DFT results

| Compound | Space group | Case | Theory | Remark | Isotropic ¹⁴N hyperfine coupling a [MHz] | Axial ¹⁴N hyperfine coupling b (A∥ = a + 2b) [MHz] | Quadrupole coupling eQVzz/h of ¹⁴N [MHz] | Field-gradient asymmetry η | Net spin on the atom (in its Voronoi cell) [electrons] | Net s spin on the atom (in its PAW sphere) [electrons] |
|---|---|---|---|---|---|---|---|---|---|---|
| β-Si3N4 | P63/m | S on N's site, charge -2, spin 1/2, on the N site with 3 Si at a mean 1.74 Å, about C1 symmetry, nucleus: N with 3 Si at 1.71 to 1.80 Å, 1.8 Å from the atom with the most spin | hybrid DFT (HSE06) | this charge is never the stable one | 44.5 | 3.03 | -2.37 | 0.11 | 0.075 | 0.014 |